First-principles data

Task: estimate the DFT (PBE) result for cubic Fe5Pt3 (Im-3m).
Answer: net magnetic moment μ 1.97 μ_B/atom